Simulation summary

Ta3N5 [Cmcm], Gd on Ta's site, on the 4c site with 6 N neighbours at a mean 2.08 Å | r²SCAN (remark: this charge state isn't settled) | nearest-neighbour Gd–N distance, charge state +2: 2.30 angstrom | off-center displacement of Gd (charge state +2): 0.30 angstrom | nearest-neighbour Gd–N distance, charge state +1: 2.28 angstrom | off-center displacement of Gd (charge state +1): 0.25 angstrom